Computed values

r2SCAN+rVV10 predicts that KTiAs (space group P4/nmm, #129) (remark: the magnetic order is undecided) has a net magnetization of 0.65 Bohr magnetons per atom.
r2SCAN+rVV10 gives CoCl2 (space group P21/c) a net magnetization of 0.00 Bohr magnetons per atom.
r2SCAN+rVV10 predicts that GaGeAsSe (space group P-3m1, #164) has a net magnetization of 0.00 Bohr magnetons per atom.
r2SCAN meta-GGA predicts that CoTeSe (space group Pmn21) has a net magnetization of 0.33 Bohr magnetons per atom.
r2SCAN meta-GGA predicts that K2HgPdF6 (space group Fm-3m, #225) has a net magnetization of 0.00 Bohr magnetons per atom.
r2SCAN meta-GGA gives LiGe (space group I41/amd, #141) a net magnetization of 0.00 Bohr magnetons per atom.
DFT (PBEsol) gives indium antimonide (space group Pa-3, #205) a net magnetization of 0.00 Bohr magnetons per atom.
r2SCAN meta-GGA gives Li4CrMn2P3 (space group Cmme, #67) a net magnetization of 0.00 Bohr magnetons per atom.